Computed values

r2SCAN meta-GGA gives a (11-20)-cut slab of tantalum mononitride (thickness ≈ 7 Å, W substituted for the outermost Ta) a density of states within about 0.2 eV of the Fermi level of 0.503 states/eV per atom.
DFT (PBEsol) predicts that a CoGeNiSi(001) slab (space group P2$_{1}$/m, No. 11) (film thickness 11.7 Å) has a surface energy of 1.95 J/m².
In experiments on Te (P3121), the electron affinity is 4.6 eV. HSE06 hybrid DFT gives a trigonal tellurium(0001) slab (space group P3$_{1}$21, No. 152) (film thickness 6.0 Å) an electron affinity of 5.18 eV.
PET-OMat-S (machine-learned potential) gives a neutral interstitial C atom in Ru-Co-Ni-Al compound Ru$_{2}$CoNi$_{3}$Al$_{6}$ (space group Cmmm, No. 65) (pure-element reservoirs, 36-atom supercell) a defect formation energy of 2.55 eV.
WC gives a neutral Al-on-P antisite in Al2PAs (space group P-4m2) (32-atom cell, from the pure elements) (remark: doubtful: it includes the strain energy of another functional's geometry) a defect formation energy of 4.03 eV.
WC gives the (001) face of clausthalite (lead(II) selenide) (film thickness 18.5 Å) (remark: doubtful: it includes the strain energy of another functional's geometry) a surface energy of 0.27 J/m².
rSCAN gives Zr on the Hf site in Hf$_{2}$CrN$_{3}$ (hafnium chromium nitride) (space group P-3m1, No. 164) (doped with 25% zirconium) a density of states within about 0.4 eV of the Fermi level of 0.292 states/eV per atom, a spin polarisation near the Fermi level of -10.38 %, a net spin moment of the cell of 4.407 μB and a largest spin moment on one atom of 2.396 μB.
optB88-vdW gives BiSbSeTe2 (space group R3m) (remark: doubtful: it includes the strain energy of another functional's geometry) an energy of formation of -0.21 eV per atom.
PBE+D3(BJ) predicts that SeTe (space group C2, No. 5) has a highest zone-centre vibration of the computed cell of 177.7 cm⁻¹ and an energy of mixing from Te and Se in the P3121 structure of -20.46 meV/atom.
PBE0 predicts that ordered In$_{0.25}$Ga$_{0.25}$Al$_{0.5}$Sb (space group I-42m, No. 121) has a calculated widest gap near the Fermi level of 2.050 eV and a calculated gap between filled and empty levels of 2.050 eV.
Experimentally, bulk AlN (2H, P63mc) has a band gap of 6.2 eV (direct). DFT (PBEsol) predicts that a rock-salt aluminium nitride(001) slab (film thickness 6.1 Å) has a calculated band gap of 3.28 eV.
DFT (PBEsol) predicts that the (010) face of VNbS$_{4}$ (vanadium niobium sulfide) (space group Cmmm, No. 65) (film thickness 16.6 Å) has a mean distance to the nearest neighbour of 2.303 Å, a distance between the film's outermost nuclei of 16.18 Å and a shortest distance between two atoms of 2.171 Å.
DFT (PBE) gives a (110)-cut slab of calcium monotelluride (thickness ≈ 9 Å, Zn substituted for the outermost Ca) an ionization potential of 5.57 eV.
PW91 predicts that Sb substituting for Si in Ir4SiGe3 (space group R3) (1 in 4) (remark: doubtful: it includes the strain energy of another functional's geometry) has a substitution energy of 1.39 eV.
AM05 gives the (110) face of Ti-Ta-Ru compound TiTaRu$_{2}$ (space group P4/mmm, No. 123) (film thickness 4.3 Å) a work function of 3.96 eV.
DFT (PBEsol) predicts that a neutral Al vacancy (site 4 of 4) in InAl$_{2}$N$_{3}$ (indium aluminum nitride) (space group P3m1, No. 156) (pure-element reservoirs, 36-atom supercell) has a defect formation energy of 8.74 eV.
DFT (PBE) gives a (001)-cut slab of nickel monosilicide (thickness ≈ 8 Å, Al substituted for the outermost Si) a work function of 4.01 eV.
DFT (PBEsol) gives GaAl$_{5}$As$_{6}$ (gallium aluminum arsenide) (space group P3m1, No. 156) a calculated widest gap near the Fermi level of 1.165 eV and a calculated gap between filled and empty levels of 1.165 eV.
r2SCAN meta-GGA gives an ordered MnGa$_{0.5}$Al$_{0.5}$(110) slab (space group Pmmm, No. 47) (film thickness 6.5 Å) a work function of 4.65 eV.
optB88-vdW gives a neutral W-on-Se antisite defect (site 4 of 4) in NbWMo$_{2}$Se$_{8}$ (niobium tungsten molybdenum selenide) (space group P-6m2, No. 187) (simulation box of 36 atoms) a density of states within about 0.4 eV of the Fermi level of 0.358 states/eV per atom.
PW91 gives the (110) surface of Mn2NiAg (space group P4/mmm) (8.1 Å film) a work function of 4.03 eV.
PBE+D3(BJ) gives N substituting for O (site 2 of 2) in CrAlO2Cl2 (space group Pmm2) (12.5% N) a net spin moment of the cell of 11 μB and a largest spin moment on one atom of 2.613 μB.
DFT (PBE) predicts that a wurtzite beryllia(10-10) slab (space group P6$_{3}$mc, No. 186) (film thickness 11.7 Å) has an ionization potential of 7.47 eV.
PBE+D3(BJ) gives Pb on the Bi site in demicheleite-(Br) (bismuth sulfide bromide) (doped with 25% lead) a lattice constant a of 8.298 Å, a lattice constant b of 4.063 Å, a lattice constant c of 9.507 Å, a mean distance from the doped site to its 5 nearest neighbours of 2.886 Å and a change in volume per atom of -0.089 %.